DFT results

* Ba₃Sc₂Bi₄ intermetallic (C2/m), neutral Sc-on-Bi antisite defect (3-fold site), supercell of 27 atoms: r²SCAN mean outward shift of the defect site's first shell of neighbours -0.161 Å, largest shift of a host atom 0.572 Å
* strontium zirconium oxide SrZrO₃ (Pnma), substitutional Hf impurity at the Sr site, 1/8 substitution: HSE (remark: doubtful: it includes the strain energy of another functional's geometry) substitution energy 4.7 eV
* thorium iron hydride ThFeH₆ (R3̄m): HSE calculated widest gap near the Fermi level 3.414 eV, calculated gap between filled and empty levels 3.414 eV
* LuSn2 (Cmcm), (001) surface, 6.4 Å film: GGA-PBEsol density of states within about 0.2 eV of the Fermi level 0.700 states/eV per atom
* F1 La1 O3 Se1 (P2₁/m), (001) surface plane, film thickness 20.1 Å: r²SCAN surface energy 0.6 J/m²
* Ca2Pt4NiGe3 (P-4m2), neutral C interstitial, 30-atom cell: GGA-PBEsol density of states within about 0.4 eV of the Fermi level 0.541 states/eV per atom
* cementite-type Cr₃C, (010) surface plane, film thickness 9.9 Å: HSE12s work function 4.4 eV
* HfZr2Au2NiAl3 (Amm2): HSE calculated band gap 0.0 eV
* half-Heusler ErNiSb, (110) surface plane, film thickness 6.6 Å: GGA-PBEsol density of states within about 0.2 eV of the Fermi level 2.828 states/eV per atom, spin polarisation near the Fermi level -81.72 %, largest spin moment on one atom 2.643 μB
* V₃Ir intermetallic (Fm3̄m), (110) surface plane, film thickness 4.2 Å: r²SCAN mean distance to the nearest neighbour 2.394 Å, distance between the film's outermost nuclei 1.921 Å, shortest distance between two atoms 2.372 Å
* Br1 I5 Ti1 Zr1 (Cm): PET-OMat-S (machine-learned potential) (remark: doubtful: it includes the strain energy of another functional's geometry) formation energy -1.1 eV per atom
* Ru₉Ir₇ intermetallic (P3m1), substitutional Ag impurity at the Ru site (site 1 of 9), Ag doping level: 3.7%: HSE density of states within about 0.4 eV of the Fermi level 0.716 states/eV per atom
* Pt3Ga (I4/mcm), (101) surface, 9.0 Å film: HSE density of states within about 0.2 eV of the Fermi level 0.439 states/eV per atom
* Ca₃AgIn₂ intermetallic (P4/mmm), (110) surface plane, film thickness 7.8 Å: vdW-DF3-opt2 (remark: doubtful: it includes the strain energy of another functional's geometry) surface energy 0.8 J/m²
* TiPd₁₄Sn intermetallic (P4/mmm), neutral missing Pd atom (site 1 of 5), supercell of 32 atoms: r²SCAN density of states within about 0.4 eV of the Fermi level 0.958 states/eV per atom
* scandium bismuth oxide ScBiO₄ (Cmmm), substitutional Cd impurity at the Sc site, 1/4 substitution: r²SCAN calculated widest gap near the Fermi level 0.601 eV, calculated gap between filled and empty levels 0.000 eV
* Ti₂Al₅ intermetallic (C2/m), (100) surface plane, film thickness 11.3 Å: LDA (remark: doubtful: it includes the strain energy of another functional's geometry) surface energy 2.0 J/m²
* Ca2RhZn3, (10-10) film, about 9 Å thick (on the ordered crystal's own axes), with Y for the outermost Ca: HSE work function 3.0 eV
* hafnium molybdenum oxide HfMoO₄ (I4₁/amd): r²SCAN+D3(BJ)-ATM volume 10 Å³ per atom
* zirconium molybdenum germanide Zr₂MoGe₂ (P4/mbm), substitutional Hf impurity at the Zr site, 1/12 substitution: r²SCAN density of states within about 0.4 eV of the Fermi level 0.344 states/eV per atom
* silver zinc vanadium oxide AgZnVO₄ (I4̄): HSE (remark: doubtful) hole mass (harmonic mean over directions) 5.719 m_e
* cesium thallium vanadium selenide Cs₂TlVSe₄ (I4̄2m), (100) surface plane, film thickness 8.4 Å: vdW-DF2 ionization potential 5.4 eV
* magnesium mercury zinc sulfide MgHgZn₄S₆ (P3m1), neutral Mg-on-Zn antisite defect (site 1 of 4), supercell of 36 atoms: HSE calculated widest gap near the Fermi level 2.097 eV, calculated gap between filled and empty levels 2.097 eV
* Ca₃Zn intermetallic (Pnma), (100) surface plane, film thickness 7.9 Å: LDA density of states within about 0.2 eV of the Fermi level 0.917 states/eV per atom
* EuRu2As2 (I4/mmm): HSE calculated band gap 0.0 eV
* NiAl2 (I4/mmm): BEEF-vdW density of states within about 0.4 eV of the Fermi level 0.387 states/eV per atom
* MgCdSTe (P3m1): GGA-PBEsol lattice constant a 4.322 Å, lattice constant c 21.02 Å
* Ca5Ir3O12 (P-62m), H substituting for O (5-fold site), 1 in 24: GGA-PBEsol substitution energy 2.4 eV
* NbV₄Mn₅ intermetallic (P4/mmm), (101) surface plane, film thickness 11.3 Å: GGA-PBEsol work function 4.0 eV
* CoPtPdCu intermetallic (P4mm), substitutional Ga impurity at the Cu site, 1/8 substitution: GGA-PBEsol substitution energy -1.4 eV
* rocksaline MgMoN₂, substitutional Ni impurity at the Mo site, 1/8 substitution: r²SCAN lattice constant a 2.935 Å, lattice constant c 10.46 Å, mean distance from the doped site to its 6 nearest neighbours 2.161 Å, change in volume per atom 0.305 %
* A15 Mo₃Sn, substitutional In impurity at the Sn site, 1/8 substitution: GGA-PBEsol substitution energy 0.4 eV